Calculated properties

We ran SevenNet-l3i5 (machine-learned potential) on Li2SrPbAs2 (P-3m1) and found that its bulk modulus K is 41 GPa. We ran GGA-PBEsol on Hf3Co4Zn (R-3m) and found that its bulk modulus K is 173 GPa. When Au2TeS (Cmc21) is calculated with r²SCAN (remark: doubtful: it relaxed to a cell whose proportions differ from the given one's by over 8%), the bulk modulus K is 31 GPa. When SrGaB2S6 (R-3) is calculated with SevenNet-0 (machine-learned potential), the bulk modulus K is 46 GPa. We ran GFN1-xTB (tight binding) on W2MoS5Te (Cm) and found that its bulk modulus K is 71 GPa. When Cs2NaScH6 (Fm-3m) is calculated with PET-MAD-S 1.6+D3(BJ) (machine-learned potential), the bulk modulus K is 21 GPa. We ran HSE on RuRh3Al4 (P4/mmm) and found that its bulk modulus K is 219 GPa. When GePb2Te3 (P-3m1) is calculated with PET-OMat-S (machine-learned potential), the bulk modulus K is 41 GPa. We ran MACE-MPA-0 (machine-learned potential) on Ga3BP3Sb (Amm2) and found that its bulk modulus K is 67 GPa. We ran GGA-PBEsol on Hf2As (I4/mmm) and found that its bulk modulus K is 132 GPa. When MgAl2TiO6 (R-3) is calculated with rigid-ion Morse (force field), the bulk modulus K is 159 GPa. We ran GGA-PBEsol on MoSiC2 (P63mc) and found that its bulk modulus K is 224 GPa.